formula	case	theory	remark	q<sub>IAO</sub>(N) in the ground state [e]
Si<sub>3</sub>N<sub>4</sub>/Al<sub>0.25</sub>Ga<sub>0.75</sub>N stack with interfaces on the polar Al<sub>0.25</sub>Ga<sub>0.75</sub>N faces	N atom (bonded to 2 Si at 1.73 to 1.76 Å and 1 Al at 1.95 Å; 0.0 Å from the defect's centre; 1.1 Å into the amorphous Si3N4 from the interface at the metal face (0001) of Al0.25Ga0.75N) at an N dangling bond (backed by two Si and one Al) (charge 0; spin moment 1 μB; 1.1 Å into the amorphous Si3N4 from the interface at the metal face (0001) of Al0.25Ga0.75N) in a stack	HSE06 hybrid DFT	one small model of the interface; the carrier is trapped on other atoms nearby	-1.04